Simulation summary

r2SCAN+rVV10 predicts that ordered ZnBr0.5Cl1.5 in #25 has an electron effective mass along [010] of 0.34 m₀, an electron effective mass along the a axis of 0.37 m₀ and an electron effective mass along c of 0.40 m₀.